{"formula": "a-In-Ga-O (cation ratio In:Ga = 1:2)", "case": "H atom (neighbours Ga at 1.54 Å (which has 4 O); nearest O at 2.34 and 2.38 Å) at an O vacancy holding one H (charge -1; as H on metal; the missing O was bonded to 1 In and 2 Ga; nearest metals Ga at 1.5 Å, In at 1.6 Å, Ga at 2.3 Å, Ga at 3.3 Å and In at 3.4 Å)", "xc": "r²SCAN", "remark": "such values missed their lab check, which had only other elements; a learned potential made the glass; metals trap two of the electrons, and in HSE06 such forms are almost never as stable as charge +1", "C_Q(²H) [MHz]": 0.073, "electric-field-gradient (EFG) asymmetry η": 0.10}
{"formula": "oxidation of the Si-Si bond of Si(SiH3)2F-SiH3 (Si cluster model) by H2O2(aq) with F⁻(aq)", "case": "3 extra explicit H2O, preassociated etchant at 1 mol/L, multistep oxidation", "xc": "ωB97M-V/SMD//B3LYP-D4", "remark": "this method missed its lab check", "effective activation Gibbs energy at 25 °C (maximum rise above the lowest preceding minimum, reactants included) [kJ/mol]": 50.2, "decadic logarithm of the Eyring–Polanyi rate per bond in s⁻¹ at 25 °C with the pre-formed etchant complex at 1 mol dm⁻³": 4.0}
{"formula": "CoSi2", "sg": "Fm-3m", "case": "cleavage through a sheet of Ti on Co sites in the (111) plane, fluorite-type structure, 2.05 Ti per nm² or 1 per 4 primitive cells of the plane, neutral cell, cut between atomic planes 1.53 Å apart, with Si outermost on both sides", "xc": "r²SCAN", "remark": "not checked against measurements", "change in the work of rigid separation from the pure host value, per titanium atom [eV]": -0.68, "theoretical cohesive strength for rigid-block separation [GPa]": 29.6, "relative change in cohesive strength (peak traction) vs. the pure crystal [%]": -3.8}
{"formula": "AlTi2N", "sg": "P63/mmc, no. 194", "case": "interstitial oxygen atom, lowest-energy site, O coordinated by 3 Al and 2 Ti", "xc": "r²SCAN", "minimum O-Al distance [Å]": 1.90, "minimum O-Ti distance [Å]": 2.15, "separation of the oxygen atom from the closest ideal O-neighboring aluminum lattice site [Å]": 1.72}
{"formula": "OH-terminated m-ZrO2(-111) (4.5 bridging OH nm⁻²)", "case": "surface Zr atom (bonded to 6 O, and to Cl of the adsorbate; 1.6 Å below the adsorbate-free surface's top heavy atom; one of 2 alike) beside intact adsorbed BCl3, adsorbed at a surface density of 0.75 × 10¹⁴ per cm²", "xc": "r2SCAN+rVV10", "remark": "a bond of the surface opens", "min. Zr-O bond distance [Å]": 2.00, "maximum bond distance r_max(Zr–O) [Å]": 2.38, "distance from surface Zr to the bonded Cl atom of the adsorbate [Å]": 2.88}
{"formula": "clean rutile GeO2 (110) surface", "case": "ordered monolayer of the thiol C10H5F17S (R-SH → RS* + H*, R = 1H,1H,2H,2H-perfluorodecyl, H* on a surface anion), surface density 3.74 molecules per nm², 2 in each cell", "xc": "rev-vdW-DF2", "remark": "this kind of calculation missed its lab check; sensitive to the slab's thickness; such changes were mostly too negative", "WF shift vs. uncoated substrate (flat-band vacuum-level step) [eV]": -0.48}
{"formula": "4H-SiC", "sg": "P63mc", "case": "Be on C's site, 4H polytype, charge -1, spin 1/2, on the quasi-cubic site of C, about Cs symmetry, nucleus: Si with 4 C at 1.89 to 1.91 Å, 3.15 Å from the atom with the most spin", "xc": "HSE06", "remark": "the isotropic part lacks core polarization", "isotropic HFCC of ²⁹Si [MHz]": 5.12, "²⁹Si anisotropic hyperfine parameter b (with A∥ = a + 2b) [MHz]": -1.56}
{"formula": "a-HfO2 with an areal fluorine density of 6.7×10¹⁴ cm⁻²", "case": "etch step *HfF5 + *O + HF(g) + HF(g) → *HfF5-F + *O-H + HF(g) (HF splitting its H-F bond over HfF5 and O, with a second HF as the proton's relay), at a site where one Hf atom starts bonded to F at 1.89, F at 2.06, F at 2.09, F at 2.15, F at 2.16, O at 1.96 Å, 1.19 nm² cell", "xc": "RPBE//r2SCAN+rVV10", "remark": "not checked against measurements; one patch of a glass that a learned potential made; one site of one small amorphous model; the barrier may be largely the molecule's release from another site; the surface is metastable, as it has a lower form", "energy barrier of the back reaction from the adsorbed products [eV]": 0.68}
{"formula": "clean (111) surface of iridium", "case": "Cl atom (bonded to In) of intact adsorbed InCl3, adsorbed at a surface density of 0.98 × 10¹⁴ per cm²", "xc": "PBEsol ΔSCF on r2SCAN+rVV10 geometries", "remark": "its lab check passed, but had no case like this; at best metastable, as a reacted form is lower; a charge-transfer final state, so the main line may lie higher", "Cl 2p3/2 binding energy (referenced to the Fermi level, calibrated to one measured line) [eV]": 197.80}
{"formula": "β-Si3N4", "sg": "P63/m", "case": "Nb on Si's site, charge -1, spin 1, about Cs symmetry, nucleus: Si with 4 N at 1.67 to 1.73 Å, 3.18 Å from the atom with the most spin", "xc": "HSE06", "net spin within the atom's Voronoi cell [electrons]": 0.010, "local s-channel spin population (PAW-sphere projection) [electrons]": 0.004, "spin-up minus spin-down p occupation in the atom's PAW sphere [electrons]": 0.006, "integrated d spin density inside the atomic PAW sphere [electrons]": 0.002}
{"formula": "fluorinated (0001)-oriented alpha-phase Al2O3, fluorine areal density 10.2×10¹⁴ cm⁻²", "case": "reaction Al(dmae)2* + F* → Al vacancy + AlF(dmae)2(g) (dmae = 2-dimethylaminoethoxide) at a top Al atom (originally bonded to 3 F and 3 O), restructured surface, 1.37 nm² supercell", "xc": "rev-vdW-DF2//r2SCAN+rVV10", "remark": "not checked against measurements; the surface has many rebuilt forms, and lower ones may exist", "energy required for desorption of the etch product [eV]": 5.64}
{"formula": "a-SiOCN containing 11 at.% H (Si40O40N18C10H14 cell)", "case": "reaction Si-N + HBr → Si-Br + H-N of one molecule with one Si-N bond, at one 1.75 Å Si–N bond chosen for both a low-energy transition state and a low-energy product, with the attacked Si bonded to 2 O and 2 N and the leaving N bonded to 3 Si at 125° and 126° to the bond", "xc": "r2SCAN+rVV10", "remark": "not checked against measurements; the glass is a bond-switching model", "insertion energy of the intact molecule from the gas phase to a site beside the bond in the empty glass [eV]": -0.59}
{"formula": "bond scission of adsorbed CH2CH2N(CH2)CH2 that gives CH2CH2NCH2* and CH2* on the Al-terminated (10-11) surface of Ni2Al3", "xc": "optB88-vdW//rev-vdW-DF2", "remark": "not checked against measurements", "ΔE of reaction with adsorbates at infinite separation [eV]": -0.57}
{"formula": "OH on S's site in free-standing monolayer WSSe (Janus 2H)", "xc": "HSE06", "lowest-energy charge state for a mid-gap Fermi level [e]": 1, "most positive thermodynamically stable charge [e]": 1, "most negative thermodynamically stable charge [e]": 0.00}
{"formula": "one additional F atom incorporated in an amorphous Ta50C25N25 matrix", "case": "in one cell, at the most stable site, with nearby atoms Ta 2.24, Ta 2.25, Ta 2.27, Ta 2.52, N 2.57 Å away, without zero-point energy", "xc": "RPBE on rescaled r2SCAN geometries", "remark": "not checked against measurements; the glass itself settled at a site, which makes this unsure; a most stable site has a host atom moved to another place, and a lower one may have been missed; a learned potential made the glass", "solution energy Es per dissolved atom at the energetically preferred site, from F2 gas [eV]": -3.14}
{"formula": "a-In-Zn-O (cation ratio In:Zn = 1:5)", "case": "nearest metal to an H on metal at an O vacancy holding one H (charge +1)", "xc": "r²SCAN", "remark": "such values missed their lab check; a learned potential made the glass; some sites include a lasting rearrangement of the glass", "arithmetic mean of the unsigned ⁶⁷Zn quadrupole couplings C_Q (eQV_zz/h) at 18 such zinc sites [MHz]": 16.1, "smallest absolute ⁶⁷Zn NQCC (C_Q) of 18 sites with Zn in that position [MHz]": 7.5, "greatest magnitude of C_Q = e²qQ/h for ⁶⁷Zn among 18 sites where the species is Zn [MHz]": 25.9, "SD (1σ) of abs(C_Q) for ⁶⁷Zn over 18 Zn sites [MHz]": 4.9}